gaseous CH3CHF⁺ (singlet, cation of: 1-fluoroethyl radical) was studied in ωB97X-D3(BJ), where its F partial atomic charge (Hirshfeld) equals 0.12 e, its Hirshfeld charge of the CH group equals 0.51 e and its Hirshfeld charge of the CH3 group equals 0.37 e.